DFT results

When Zr2O3S in Pca2_1 is calculated with r2SCAN, the G is 94 GPa and the Young's modulus is 242 GPa.
When TaV7O in I-4m2 is calculated with PBEsol, the G is 85 GPa and the Young's modulus is 226 GPa.
When Be7SnTe8 in P3m1 is calculated with PBEsol, the G is 36 GPa and the Young's modulus is 88 GPa.
When MgZr5Sb2 in P-4m2 is calculated with r²SCAN+rVV10, the G is 47 GPa and the Young's modulus is 121 GPa.
We ran r2SCAN on Sr2AgInAs2H2 in P-4m2 and found that its G is 26 GPa and its Young's modulus is 65 GPa.
When AlB2 in P6/mmm is calculated with r2SCAN, the G is 126 GPa and the Young's modulus is 311 GPa. As measured, it has a Young's modulus of 412 GPa.
When ScCo in Pm-3m is calculated with r2SCAN, the G is 66 GPa and the Young's modulus is 163 GPa.
When Mg2GeO4 in Imma is calculated with r2SCAN, the G is 84 GPa and the Young's modulus is 214 GPa. Experiment gives Mg2GeO4 (spinel, Fd-3m) a shear modulus of 110 GPa (single crystal, 298 K).
When Na2SnCl4 in Fmm2 is calculated with r²SCAN+rVV10, the G is 9 GPa and the Young's modulus is 24 GPa.
When YRuGeH in P4/nmm is calculated with r2SCAN, the G is 68 GPa and the Young's modulus is 168 GPa.
When Cu7AgP16 in P1 is calculated with r2SCAN, the G is 52 GPa and the Young's modulus is 131 GPa.
When KBaPb2Hf2TiTaS12 in P-1 is calculated with r2SCAN, the G is 25 GPa and the Young's modulus is 62 GPa.
We ran r2SCAN on NdVO4 in P2_1/c and found that its G is 47 GPa and its Young's modulus is 123 GPa.
We ran r2SCAN on ZnMnSe2 in I-42d and found that its G is 21 GPa and its Young's modulus is 56 GPa.
When InSbSe in P2/m is calculated with r²SCAN+rVV10, the G is 18 GPa and the Young's modulus is 44 GPa.
We ran r2SCAN on Mg3TeO6 in Ia-3 and found that its G is 87 GPa and its Young's modulus is 218 GPa.